Simulation summary

Crystal; Space group; Case; Theory; Remark; EA [eV]
ordered Al0.5Ga0.5Te; -; lead dopant on a gallium site (Pb_Ga) in a sheet, dopant: Pb, 20%; r²SCAN; doubtful; 4.12
GeMgO3 (001); #12; d_slab = 11.9 Å; PBE; -; 4.58